Calculated properties

CdHgTeS [R3m, #160]; r2SCAN+rVV10; volume-normalized absorption cross section of a small nanosphere in water (400–700 nm) 7.8 μm²/μm³; volume-normalized absorption cross section of a small nanosphere in water (700–1350 nm) 1.6 μm²/μm³
Tc2Sr2Si2C [C2/m, #12]; r2SCAN; volume-normalized absorption cross section of a small nanosphere in water (400–700 nm) 15 μm²/μm³; volume-normalized absorption cross section of a small nanosphere in water (700–1350 nm) 6.2 μm²/μm³